GFN1-xTB (tight binding) run on WC-type VN, under 9 GPa finished: enthalpy relative to the rocksalt structure = 95.04 meV/atom
r2SCAN meta-GGA run on cubic TaC (F-43m, cubic), under 3 GPa (remark: doubtful: it includes the strain energy of another functional's geometry) finished: enthalpy relative to the rocksalt structure = 515.4 meV/atom